| Crystal | Case | Functional | Remark | Mean Bader charge of added Cl bonded to 1 Al [e] | Average Cl–Al bond length of added Cl bonded to 1 Al [Å] |
|---|---|---|---|---|---|
| surface obtained from clean α-Al$_{2}$O$_{3}$(1$\bar{1}$02) by exchanging 1.6 O/nm² for 2 Cl apiece | periodic surface cell, 1.22 nm² in area | r²SCAN+rVV10 | a rebuilt layer, which a real surface needn't reach | -0.83 | 2.147 |